Calculated properties

crystal & symmetry & case & method & remark & result \\
\hline
Ir & Fm$\bar{3}$m, #225 & stretched along [111] with all other stress components relaxed to a constant 8 GPa hydrostatic pressure, stress and strain in excess of their hydrostatic values & DFT-r2SCAN & not checked against measurements; approximate; only a few wavevectors were tested & true stress at the onset of the first instability (soft phonon mode) 42.3 GPa; nominal tensile strain at the onset of instability 7.9 % \\
InAl7N8 & Cm & Mo on Al's site, an ordered alloy, on the 4b site with 4 N neighbours at a mean 1.90 Å & r²SCAN with HSE06 band edges & such peaks were too low in GaN & free-to-bound emission peak (radiative electron capture, initial q = +2) 2.13 eV \\
B4-type AlN with 50% of its cation sites occupied by Sc, columnar dopant ordering along the c axis & - & relaxed lattice, Al$_{24}$Sc$_{24}$N$_{48}$ simulation cell & r²SCAN+rVV10 & - & mean Born effective charge of Al, ⊥ c 2.71 e; average Born effective charge of Al, ∥ c 2.71 e; mean Born effective charge of Sc, ⊥ c 3.05 e; average Born effective charge of Sc, ∥ c 3.31 e; mean Born effective charge of N, ⊥ c -2.88 e; average Born effective charge of N, ∥ c -3.01 e \\
m-phase ZrO$_{2}$ (P21/c) with a carbon content of 3.12% of all cations & - & 0 GPa, Zr$_{31}$CO$_{64}$ quasirandom supercell, single configuration & r²SCAN+rVV10 & - & β 99.3 °; volume per cation 35.17 Å3 \\
gas-phase reaction Pt(CO)3(PMe3) → Pt(CO)2(PMe3) + CO & - & - & ωB97M-V//PBE0-D3(BJ) & not checked against measurements & reaction enthalpy for bond cleavage at 298 K 60.3 kJ/mol; free energy change ΔG for the reaction at 298 K, 1 bar 10 kJ/mol; free energy change ΔG for the reaction at 500 K, 1 bar -25 kJ/mol; free energy change ΔG for the reaction at 700 K, 1 bar -59 kJ/mol \\
MnP-type RhSi(010) with a flat, clean surface & - & primitive surface cell & DFT-r2SCAN & - & change in the topmost interlayer distance, relative to its unrelaxed value -11.3 % \\
OH-terminated amorphous SiO$_{2}$ (4.1 OH nm⁻²) & - & surface O atom (bonded to Si, and to Hf of the adsorbate; 0.6 Å below the adsorbate-free surface's top heavy atom) beside reacted HfCp(NMe2)3 (turned into C11H24HfN3 (with H from the slab, on O)), at a coverage of 0.69/nm² & HSE06 ΔSCF on r²SCAN+rVV10 geometries & its lab check passed, but had no case like this; one small patch, and a learned potential made the glass; the surface is metastable, as it has a lower form; other products may be lower & O 1s XPS binding energy referred to the vacuum level of the surface before adsorption and calibrated to a single measured peak 536.26 eV; ΔBE(O 1s) vs. the substrate peak -1.91 eV \\
gaseous Si(tBu)F2 & - & name: (tert-butyl)difluorosilicon & binary-encounter-Bethe (BEB) theory on Hartree-Fock orbitals with an ωB97M-V threshold & not checked against measurements & Maxwellian EII rate coefficient at kT_e = 2 eV 2.9e-16 m³/s; Maxwellian EII rate coefficient at kT_e = 3 eV 2.2e-15 m³/s; Maxwellian EII rate coefficient at kT_e = 5 eV 1.5e-14 m³/s; Maxwellian EII rate coefficient at kT_e = 10 eV 8.5e-14 m³/s \\
Si(100)-2×1 with the dangling bond of every dimer atom saturated by one F & - & etch step F2(g) → F (on a further Si) + F (on a further Si and its neighbour Si), with the surface's Si-Si parted (the first reaction of F2 near the C-Si dimer bond of (*Si)2(*SiF)CF; C in place of the reacting Si atom), in-plane cell area of 1.18 nm² & transition-state theory on RPBE//r²SCAN+rVV10 & r2SCAN+rVV10 missed its lab check on barriers; another bond may react more easily & log10(r/s⁻¹) for barrier crossing per vacant site from the gas at 1 Torr and 25 °C -1.0; log10(r/s⁻¹) for barrier crossing per vacant site from the gas at 1 Torr and 250 °C 0.8; log10(r/s⁻¹) for barrier crossing per vacant site from the gas at 1 Torr and 600 °C 2.0 \\
reaction Co(tmeda)Cl2* → Co(CH3N(CH2)CH2CH2N(CH3)CH3)Cl2* + H* on Al/Co-terminated CoAl(110) & - & tmeda: tetramethylethylenediamine & optB88-vdW//rev-vdW-DF2 & this method puts whole depositions too far uphill & Δ$_{r}$E for separately adsorbed species -0.41 eV \\
Al$_{2}$Cu & I4/mcm, #140 & unsupported (110) film with a thickness of 0.57 nm, made, ordered fluorine adsorption at 4.9 atoms/nm² on the upper face of a slab of 5 atomic planes, each side ending in Al initially 1.35 Å from the Al plane beneath, conduction along [001] at 300 K & DFT-r2SCAN & not checked against measurements & Sharvin conductance per unit width 4.15 G₀/nm; Sharvin conductance per unit cross section G$_{Sh}$/A 0.568 ×10¹⁵ S/m²; ballistic conductance per unit area relative to bulk 0.510; bulk-normalized conductivity (CRTA, same τ as bulk) 0.248; ballistic conductance ratio G/G$_{clean}$ (same crystallographic direction) 0.638 \\
MoCl on a tetragonal MoSi$_{2}$(110) surface terminated by both Mo and Si atoms & - & - & rev-vdW-DF2 & this method missed its lab check & formation energy relative to Mo(s), HCl(g) and H$_{2}$(g) -0.24 eV \\
IrF$_{2}$⁺ formation from gas-phase IrF$_{3}$ (e⁻ + IrF$_{3}$ → IrF$_{2}$⁺ + F + 2e⁻) & - & - & r²SCAN-D4//ωB97X-D3(BJ) & not checked against measurements & thermochemical onset at 0 K 13.74 eV \\
clean α-Al$_{2}$O$_{3}$(0001) & - & ligand transfer O* + CF4 → O-CF3* + F*, which hands F to a top Al atom (originally bonded to 3 O), cell area 1.37 nm² & rev-vdW-DF2//r²SCAN+rVV10 & not checked against measurements & reaction barrier with respect to the adsorbed reactant 1.61 eV; ΔE$_{TS}$ (relative to the separated reactants) 1.30 eV; overall barrier (largest rise from any state to a later one) 1.61 eV \\
a shorted capacitor of wurtzite Al0.67Sc0.33N (0001) between C-ended TaC(111) electrodes & - & 8 cation planes thick, ordered alloy with zigzag chains of the rarer cation, rock-salt TaC strained to fit the film, abrupt single-domain model, at the interface that the polarization points away from & r²SCAN+rVV10 & not checked against measurements & interlayer spacing between the last cation layer of the film and the first electrode layer 1.83 angstrom; electrode rumpling (first atomic layer) 0.05 angstrom; areal Bader charge density of the nearer half of the electrode 1.44 e/nm²; average Bader charge of the film's outermost N atoms -1.81 e; largest outward offset of the film's N from its terminal cation layer 0.43 angstrom \\
VSi$_{2}$ & P6$_{2}$22, #180 & Cl in an interstitial position (Cl$_{\mathrm{i}}$) & RPBE + defect scattering theory & not checked against measurements; only the initial slope, as a whole at.% may add far less & Δρ$_{0}$,avg/c in the dilute limit 89.0 μΩ cm per at.% \\
tetragonal Hf$_{0.5}$Zr$_{0.5}$O$_{2}$ (P42/nmc) & - & lattice-matched to the polar phase's (001) plane under -3% biaxial strain, own minimum-energy orientation, cation disorder from a single Hf$_{16}$Zr$_{16}$O$_{64}$ SQS & DFT-PBEsol & not checked against measurements & shortest pseudocubic lattice parameter 4.883 angstrom; second-longest pseudocubic lattice parameter 5.085 angstrom; largest pseudocubic lattice parameter 5.218 angstrom \\
surface formed by adsorbing HCl on bare GaN(10$\bar{1}$0) at an areal density of 3.0 nm⁻² & - & removal of one surface atom as NH3(g), cell area 0.99 nm² & RPBE//r²SCAN+rVV10 & not checked against measurements; an upper bound & removal energy at the easiest site found, with any ligands taken from the surface 4.58 eV \\
a shorted capacitor of polar (Pca21) Hf0.5Zr0.5O2 (001) between Co-ended CoSi2(001) electrodes & - & 8 cation planes thick, ordered alloy, fluorite-type CoSi2 strained to fit the film, abrupt single-domain model, polarization counted from cubic fluorite, polarized from bottom to top, with one O moved from the film's outermost layer into the electrode at the bottom interface, one per 53 Å², neutral cell, planes counted from the interface that the polarization points away from & r²SCAN+rVV10 & not checked against measurements; the electrode is strained by up to 5.1% & mean cation Bader charge q$_{Bader}$ in cation plane 1 2.52 e; mean cation Bader charge q$_{Bader}$ in cation plane 2 2.66 e; mean cation Bader charge q$_{Bader}$ in cation plane 3 2.66 e; mean cation Bader charge q$_{Bader}$ in cation plane 4 2.67 e; mean cation Bader charge q$_{Bader}$ in cation plane 5 2.67 e; mean cation Bader charge q$_{Bader}$ in cation plane 6 2.67 e \\
the product complex of the gas-phase abstraction TaI5 + CH3 → TaI4 + CH3I & - & doublet & PBE0-D3(BJ)//ωB97X-D3(BJ) & not checked against measurements; strong spin-orbit coupling is left out & ΔH_298 with respect to the isolated reactants -88.3 kJ/mol \\
clean Au(111) & - & ordered monolayer of the thiol C12H10S (R-SH → RS* + ½ H2, R = biphenyl-4-yl), areal density 4.58 nm⁻², 2-molecule supercell & rev-vdW-DF2 & this kind of calculation missed its lab check; without the metal adatoms that real thiolates bind; such changes were mostly too negative; without the herringbone reconstruction & work function shift relative to the uncoated surface -1.43 eV \\
CH$_{3}$NH* → CH$_{3}$* + NH* on Si-terminated Mo$_{5}$Si$_{3}$(110) & - & - & RPBE//rev-vdW-DF2 & - & E$_{TS}$ − E$_{IS}$, with the adsorbed reactant as initial state 2.49 eV \\
rutile TiO2 with 3 Hf for Ti in 8 formula units & - & one quasi-random cell, stress-free, space group Imm2 & DD-PBE0 on r²SCAN+rVV10 geometries & not checked against measurements & calculated band gap 3.80 eV \\
S substituting for Ir at the metastable form of the coincidence interface of IrAl(110) with O-terminated α-quartz SiO2(0001) & - & solute coverage 1 atom per 1.27 nm², 10:6 coincidence cell, 0° rotation, SiO$_{2}$ strained 1.4% and -0.6% & DFT-r2SCAN & not checked against measurements; an idealized interface, with no sites tried inside the SiO2; the partner has distorted; the clean interface may be only metastable; the host has moments that may be an artifact; the fracture surfaces are metastable; a lower, rearranged form isn't counted; the conductor would break within itself first; the bare oxygen-rich face may have a lower form & E$_{FS}$^seg, bulk IrAl substitutional site to IrAl fracture surface (negative if bound) -6.17 eV \\